Calculated properties

1. GaN, substitutional Rh impurity at the Ga site (Rh_Ga), charge -1, spin 3/2, about C3v symmetry, nucleus: Ga with 4 N at 1.95 to 1.97 Å, 5.16 Å from the atom with the most spin: DFT-HSE06 (remark: the isotropic part lacks core polarization) gallium-69 contact hyperfine constant -1.88 MHz, axial hyperfine coupling constant b of ⁶⁹Ga (with A∥ = a + 2b) 0.19 MHz
2. polar orthorhombic (Pca21) ZrO2 with Al on 6.25% of the cation sites and Cl on 3.12% of the anion sites, stress-free, one quasi-random Zr30Al2O62Cl2 cell, uniform polarization reversal through the tetragonal structure: r2SCAN+rVV10 (remark: not checked against measurements; the reversed state isn't stable) barrier to the t-phase 25.6 meV per formula unit
3. Cl adsorbed on clean Au(111), coverage 10.3 nm⁻², removal of one surface atom as AuCl3(g), 0.87 nm² cell: rev-vdW-DF2//r2SCAN+rVV10 (remark: not checked against measurements; a rebuilt layer, which a real surface needn't reach; an upper bound) ΔE_rem (minimum over sites found, any ligands supplied by the surface) 1.92 eV
4. amorphous SiO₂ with a surface OH concentration of 4.1 × 10¹⁴ cm⁻², etch step (*O)2SiF2 + HF(g) → (*O)SiF3 + *OH (HF breaking the Si-O back bond, with a neighbouring group of the surface as the proton's relay), at a site where one Si atom starts bonded to F at 1.58, F at 1.58, O at 1.59, O at 1.61 Å, 1.45 nm² cell: RPBE//r2SCAN+rVV10 (remark: r2SCAN+rVV10 missed its lab check on barriers; one patch of a glass that a learned potential made; one site of one small amorphous model; the surface is metastable, as it has a lower form) backward reaction barrier 2.13 eV
5. hydroxylated β-Ga₂O₃(010) with 5.8 terminal and 5.8 bridging OH per nm², etch step *Ga + *OH + HF(g) + HF(g) → *Ga-F + HF(g) + H2O(g) (HF turning OH into H2O, with a second HF as the proton's relay), 1.37 nm² cell: RPBE//r2SCAN+rVV10 (remark: not checked against measurements; a better way to the gas may need less; a higher saddle may lie on the way; the saddle covers only a later part of the step) effective activation energy Ea,eff (largest rise from any state to any subsequent state, desorption included) 1.11 eV
6. AlN, S-Hf pair (S_N–Hf_Al), charge 0, spin 1, about C3v symmetry, nucleus: N with 4 Al at 1.93 to 1.96 Å and 1 Hf at 2.45 Å, 2.45 Å from the atom with the most spin: r2SCAN on HSE06 geometries ¹⁴N NQCC 0.47 MHz, net unpaired spin inside the atomic Voronoi polyhedron 0.056 electrons
7. cubic Y₂O₃, N-Ca pair (N_O–Ca_Y), charge +2, spin 1, on the Y site with 6 O at a mean 2.28 Å, about C1 symmetry, nucleus: N with 1 O at 1.26 Å, 1 Ca at 2.45 Å and 2 Y at 2.67 to 2.70 Å, part of the defect and with the most spin: DFT-HSE06 net p-electron spin within the atom's projector augmented-wave sphere 0.865 electrons
8. interstitial H near the Ge(001)/Al₂O₃ interface, 2.2 Å into the amorphous Al2O3 from interface 2, the lower (001) face of Ge against Al2O3, bonded to 1 O at charge +1, bonded to 1 O at charge -1: DFT-HSE06 (remark: one site in one model; a metastable level; the H stays a proton, with its electrons on the stack's own atoms; this method missed its lab check; includes rebonding) mass-weighted displacement ΔQ between charge states 0 and -1 12.3 amu^½ Å
9. diffusion of the pair of substitutional Cl and a vacancy on Al sites in bulk θ-CuAl2: DFT-r2SCAN (remark: this method missed its lab check) migration energy 1.22 eV
10. a single Mo adatom on Ta(110) with Ge in a quarter of its top layer: r2SCAN+rVV10 (remark: the adatom is metastable, as it's lower once it enters or rearranges the surface; the clean slab's structure differs between functionals; the added element's arrangement is assumed) nearest-neighbour distance to Ge at the preferred adsorption site 2.48 Å, vertical distance above the outermost atom of the clean surface, at the minimum-energy site 1.32 Å, Bader charge at the most stable site -0.41 e, unsigned Hirshfeld spin moment of the adatom in its ground-state adsorption site 0.00 μ_B
11. monoclinic ZrO2 in P21/c, Ga on Zr's site next to Ta on Zr's site, in its lowest form at each charge: DFT-r2SCAN (remark: not checked against measurements) lowest principal elastic dipole moment at charge 0 (positive sign: defect expands the lattice) -15.6 eV, intermediate eigenvalue of the elastic dipole tensor in charge state 0 (positive for lattice expansion) -9.2 eV, largest principal value of the elastic dipole tensor in charge state 0 (positive for lattice expansion) -3.2 eV
12. the aqueous cleavage of the In-N bond of [In(OH)3-NH2]⁻ (a cluster model of InN in an alkali) by HF2⁻, 3 further explicit waters, etchant at 1 mol/L, a path on which the metal first binds the new group: ωB97M-V/C-PCM//B3LYP-D4 (remark: this method missed its lab check; continuum solvation is poor at so high a charge; includes the metal's uptake of water; the metal may hold too few waters) ΔG of the reactant complex vs. separated reactants (25 °C) -46.7 kJ mol⁻¹, Gibbs free energy of the first intermediate (bond intact, new non-water ligand on the metal) relative to the separated reactants at 25 °C -65.0 kJ mol⁻¹